DFT results

1. cubic Zn2HfSc in Fm-3m: DFT-HSE06 theoretical energy band gap 0.00 eV
2. BaMg3 in Fm-3m, (110) surface, 22.0 Å film: TM average DOS within approximately ±0.2 eV of the Fermi level 0.750 states/eV per atom
3. cubic FeTa in Pm-3m: HISS theoretical energy band gap 0.00 eV
4. ZnSiO3 in Pnc2, Sb substituting for Zn, 1 in 8: DFT-HSE06 theoretical largest energy gap near the Fermi level 3.293 eV, theoretical energy gap between occupied and unoccupied states 0.000 eV
5. 2H-WSe2 in P63/mmc, Rh substituting for W, 25% Rh: r2SCAN+D3(BJ) a 3.327 Å, cell length c 12.87 Å, doped-site bond distance d_avg, averaged over the 6 nearest neighbours 2.473 Å, atomic volume change ΔΩ/Ω_0 0.180 %
6. monoclinic Cd2Cu2Ba2S5 in C2/m, (100) face, 13.2 Å film: r2SCAN+SOC conduction band minimum below the vacuum level 2.30 eV
7. Cs4MgP2 in R-3m: DFT-PBEsol ΔE_f -0.33 eV/atom
8. triclinic WLiNa3O5 in P-1, (110) face, 8.7 Å film: N12-SX (remark: doubtful: it includes the strain energy of another functional's geometry) specific surface energy 0.48 J m⁻²
9. hexagonal PtSc6Se2 in P-62m: HSE12s theoretical energy band gap 0.00 eV
10. cubic CeO in Fm-3m, (001) face, 12.3 Å film: DFT-PBEsol specific surface energy 1.28 J m⁻²
11. BeP2 in C2/c, Mg substituting for P (site 2 of 5), 1 in 32: r2SCAN+rVV10 substitutional energy 2.66 eV
12. tetragonal CuAg2SbTe4 in I-42m: SevenNet-l3i5 (machine-learned potential) (remark: without LO-TO splitting) highest phonon wavenumber at q = 0 (without LO–TO splitting) 166 1/cm